DFT results

| crystal | symmetry | theory | average volume per atom [Å³ per atom] |
|---|---|---|---|
| Sr3LaTi4N8 | Pmm2 | DFT (r2SCAN) | 14.3 |
| Rb2ZnSnTe4 | C2/c | r2SCAN+rVV10 | 38.4 |